First-principles data

When LaAlOTe2 (space group Pca21) is calculated with MACE-MPA-0 (machine-learned potential), the G$_{H}$ is 18.39 GPa, the VRH Young's modulus is 48.21 GPa, the maximum zone-centre vibrational frequency of the computational cell is 464.2 cm-1, the polycrystalline Poisson's ratio ν (Hill average) is 0.311, the polycrystalline longitudinal sound velocity is 3.412 km s⁻¹ and the aggregate shear-wave velocity V$_{S}$ is 1.788 km s⁻¹.
When monoclinic ordered Al$_{2}$Se$_{1.5}$S$_{1.5}$ (space group Cm) (uniaxially strained by +0.5% along [001]) is calculated with PET-OMAD-S+D3(BJ) (machine-learned potential), the min. optical phonon freq. at Γ (imag. as negative) is 40.06 cm-1.
When TiNbGe4 (space group F222) is calculated with PET-OMAD-S (machine-learned potential), the volume per atom is 15.7 Å³ per atom.
When Ti2SiC (space group P4/mmm) (+1% uniaxial strain along [100], other dimensions held) is calculated with hybrid DFT (HSE06), the calculated band-gap energy is 0.00 eV.
When Ni2In-type barium difluoride is calculated with DFT (LDA) (remark: doubtful: it includes the strain energy of another functional's geometry), the energy relative to the fluorite phase is 92.07 meV atom⁻¹.
We ran r2SCAN+D4 on orthorhombic K$_{4}$Na$_{2}$Li$_{2}$TeSe$_{3}$ (space group Fmm2) and found that its one-third of the trace of the high-frequency dielectric tensor is 3.702 and its long-wavelength index of refraction (isotropic average) is 1.924.
When TaZr3CN3 (space group P4mm) is calculated with PET-OMat-S (machine-learned potential), the min. optical phonon freq. at Γ (imag. as negative) is 109.9 cm-1.
When rhombohedral Rb$_{2}$I$_{2}$BrCl$_{3}$ (space group R3m) is calculated with hybrid DFT (HSE06), the calculated band-gap energy is 2.99 eV.
We ran DFT (PBEsol) on cubic Hf$_{3}$InN (space group Pm$\bar{3}$m) (same cell size and shape as Ti$_{3}$InN) and found that its min. optical phonon freq. at Γ (imag. as negative) is 115.2 cm-1.
When tetragonal CoFePt$_{2}$ (space group I$\bar{4}$m2) is calculated with DFT (PBEsol) (remark: not the ground state), the K$_{0}$ is 253 GPa.
We ran hybrid DFT (HSE06) on trigonal PtCuAl (space group P$\bar{3}$m1) and found that its min. optical phonon freq. at Γ (imag. as negative) is 71.28 cm-1.
When monoclinic BaMgPO$_{4}$F (space group C2/c) is calculated with DFT (PBEsol), the enthalpy of formation is -2.99 eV per atom.
When monoclinic Sr$_{4}$CdHgP$_{2}$As$_{2}$ (space group Pm) is calculated with SCAN (remark: doubtful: it includes the strain energy of another functional's geometry), the enthalpy of formation is -0.98 eV per atom.
When monoclinic Na$_{2}$Ga$_{2}$OSe$_{3}$ (space group C2) (uniaxially strained by -0.5% along [010]) is calculated with PET-OMat-S (machine-learned potential), the volume per atom is 23.3 Å³ per atom.
When tetragonal Ni$_{2}$PtMn (space group P4/mmm) is calculated with DFT (PBEsol), the calculated band-gap energy is 0.00 eV.
When orthorhombic Ru$_{3}$Al$_{5}$ (space group Amm2) is calculated with DFT (PBEsol), the density of states within about 0.2 eV of the Fermi energy is 0.686 states/eV per atom, the G$_{H}$ is 81.82 GPa, the VRH Young's modulus is 210.6 GPa, the polycrystalline Poisson's ratio ν (Hill average) is 0.287, the polycrystalline longitudinal sound velocity is 6.509 km s⁻¹ and the aggregate shear-wave velocity V$_{S}$ is 3.559 km s⁻¹.
We ran RPA@r2SCAN on tetragonal Ag$_{4}$BC (space group P4/mmm) (remark: doubtful: the cell and its end members may not have kept one structure) and found that its mixing energy relative to Ag$_{2}$B and Ag$_{2}$C in the Fm$\bar{3}$m structure is -2.494 meV atom⁻¹.
When TiRuV2N4 (space group P3m1) is calculated with PET-OMat-S (machine-learned potential), the min. optical phonon freq. at Γ (imag. as negative) is 80.64 cm-1.
When tetragonal ordered ZnS$_{0.5}$Se$_{0.5}$ (space group P$\bar{4}$m2) is calculated with hybrid DFT (HSE06), the volume per atom is 21.5 Å³ per atom.
When tetragonal Ti$_{3}$Co$_{2}$Cu (space group P4/mmm) (-1.5% equibiaxial strain in (001)) is calculated with DFT (r2SCAN), the min. optical phonon freq. at Γ (imag. as negative) is 113.0 cm-1.
We ran hybrid DFT (HSE06) on Cs2Sn2Br3Cl2I (space group Amm2) and found that its m$_{e}$* is 0.22 mₑ.
When tetragonal Mg$_{2}$Ga (space group P4/nmm) is calculated with vdW-DF3-opt2, the enthalpy of formation is -0.12 eV per atom. In the lab, Mg2Ga (P-62c) shows a formation enthalpy of -35.1 kJ/mol (referred to solid Mg and solid Ga).
When HgZn3S2Se2 (space group Pmm2) is calculated with hybrid DFT (HSE06), the calculated band-gap energy is 1.72 eV.
We ran DFT (PBEsol) on monoclinic PbP$_{2}$O$_{6}$ (space group C2/m) (remark: doubtful) and found that its m$_{e}$* is 0.56 mₑ.